Calculated properties

When V_Y^{×} (site 2 of 3) in Y3Sc4InN8 [No. 47] (32 atoms/cell) is calculated with DFT (PBEsol), the average outward displacement of the defect's nearest neighbors is 0.113 Å and the largest host-atom relaxation distance is 0.139 Å. When V_Ga^{×} in ordered Ga0.25Al0.75N [No. 6] (32 atoms/cell) is calculated with DFT (PBE), the average outward displacement of the defect's nearest neighbors is 0.158 Å and the largest host-atom relaxation distance is 0.175 Å. We ran DFT (PBEsol) on V_O^{×} in LaAgOS [No. 129] (32 atoms/cell) and found that its average outward displacement of the defect's nearest neighbors is 0.102 Å and its largest host-atom relaxation distance is 0.168 Å. When Ni_Mn^{×} in quaternary Heusler MnCoNiSn [No. 216] (32 atoms/cell) is calculated with DFT (PBE), the average outward displacement of the defect's nearest neighbors is 0.003 Å and the largest host-atom relaxation distance is 0.026 Å.